DFT results

5-layer stack of H-MoTe2 in AbA CaC AbA BcB CaC stacking, site order: bottom to top, uppercase = anion by r²SCAN+rVV10 (remark: not checked against measurements) -> change in average atomic-site electrostatic potential from layer 4 to layer 5 (numbered from the bottom up) -57.9 mV, electron transfer into layer 5 from the underlying layer 4 1.64 ×10¹² cm⁻²